Simulation summary

Calculations on copper substituting for nickel (next to 1 Bi, 3 Ni and 6 Sn) in monoclinic BiSn3Ni3 (space group Cm) (16.7% Cu doping) with LDA yield a density of electronic states g(E) within roughly 0.4 eV on either side of the Fermi level of 0.437 states/eV per atom.
With PET-OMat-S (machine-learned potential), we obtain for a neutral missing silicon atom (site 4 of 10) in rhombohedral Ge2Si5 (space group R3m) (42-atom supercell, Ge-rich conditions) an energy of formation of 3.49 eV.
With HSE06@PBE, we obtain for triclinic ZnMg4CdO6 (space group P1) a theoretical band gap of 3.58 eV.
Calculations on a free-standing 2D crystal of hexagonal ordered In0.5Ga0.5Se (space group P63mc) (2-layer slab) with HSE06@PBE (remark: doubtful) yield a conduction band minimum below the vacuum level of 4.08 eV.
Calculations on the (110) face of tetragonal RbCsFCl (space group P4mm) (12.6 Å thin film) with HSE03 yield an ionization potential (IP) of 6.69 eV.
Calculations on a neutral missing iodine atom in cubic TlI (space group Fm-3m) (32-atom supercell, I-rich conditions) with PBE yield an energy of formation of 2.73 eV.
Calculations on antimony substituting for tin (next to 2 Ge and 2 Sn) in monoclinic ordered Sn0.3Ge0.7 (space group Cm) (11.1% Sb doping) with AM05 yield a density of electronic states g(E) within roughly 0.4 eV on either side of the Fermi level of 0.126 states/eV per atom.
With PBE, we obtain for the (11-20) face of trigonal ordered Cd0.5Hg0.5Se (space group P3m1) (6.6 Å thin film) an average nearest-neighbor distance ⟨dNN⟩ of 2.635 angstrom, a z_max − z_min of the slab's atomic positions of 4.741 angstrom and a min. internuclear distance of 2.596 angstrom.
With PBEsol, we obtain for In4Sb3As (space group P-43m) a cell volume per atom of 33.0 Å^3/atom.
With PBE, we obtain for the (110) face of orthorhombic Sn4Cu (space group Ccce) (5.6 Å thin film) (remark: doubtful: it includes the strain energy of another functional's geometry) a specific surface energy of 0.29 J m⁻².
With PBEsol, we obtain for a neutral missing aluminum atom (site 3 of 4) in kyanite (Al2SiO5) (32-atom supercell) a theoretical widest band gap in the vicinity of the Fermi level of 4.974 eV and a theoretical ε(lowest unoccupied) − ε(highest occupied) of 0.000 eV. As measured, undoped Al2SiO5 (kyanite, P-1) has a band gap of 9.4 eV (300 K, normal-incidence specular reflectance).
Calculations on the (110) surface of LaTaN2O (space group Fmmm) (11.2 Å film) with HSEsol yield an ionization potential (IP) of 5.39 eV.
With r²SCAN, we obtain for Sb substituting for Se in a sheet of In2SeS (1 in 8) (remark: doubtful) an ionization potential (IP) of 6.06 eV.
Calculations on the (110) face of orthorhombic InAuPdPt (space group Pmm2) (7.1 Å thin film) with PET-MAD-S 1.6 (machine-learned potential) yield a specific surface energy of 1.08 J m⁻².
With PBE0@PBE, we obtain for the (0001) face of corundum-type In2O3 (space group R-3c) (9.8 Å thin film) an ionization potential (IP) of 7.98 eV. In the lab, In2O3 (Ia-3) shows an ionisation energy of 8.15 eV.
With PBE, we obtain for Co2NiSi6 (space group P-3m1) a density of electronic states g(E) within roughly 0.4 eV on either side of the Fermi level of 0.228 states/eV per atom.
With PBE, we obtain for the (001) face of η-Sn4Au (space group Ccce) (13.3 Å thin film) a workfunction of 4.24 eV.
With LDA, we obtain for the (100) face of polar orthorhombic HfO2 (space group Pca21) (10.4 Å thin film) a conduction band minimum below the vacuum level of 3.29 eV. Measurements on HfO2 (phase not stated) find an electron affinity of 2.5 eV.
Calculations on the (100) face of orthorhombic Sn2NiPd (space group Pmn21) (5.8 Å thin film) with PBE yield a density of electronic states g(E) within roughly 0.2 eV on either side of the Fermi level of 0.572 states/eV per atom.
With PET-OMAD-S (machine-learned potential), we obtain for a free-standing 2D crystal of Bi2Sb4Te5Se4 a ΔE_mix vs. isostructural 2D Bi2Sb4Te9 and 2D Bi2Sb4Se9 of 10.68 meV per atom.
Calculations on the (001) face of tetragonal MoSrO4 (12.2 Å thin film) with SevenNet-l3i5 (machine-learned potential) yield a specific surface energy of 0.38 J m⁻².
Calculations on a neutral missing silicon atom (site 2 of 5) in monoclinic ordered Ge0.5Si2.5N4 (space group Pm) (28-atom supercell) with r²SCAN yield a net spin magnetic moment per cell of 4 μ_B and a largest local magnetic moment (spin contribution) of 0.705 μ_B.
With PBE, we obtain for InAlAsBi (space group Cm) a theoretical band gap of 0.00 eV.
Calculations on the (110) face of chalcopyrite SnZnSb2 (4.4 Å thin film) with PBE+D3 yield a conduction band minimum below the vacuum level of 4.12 eV.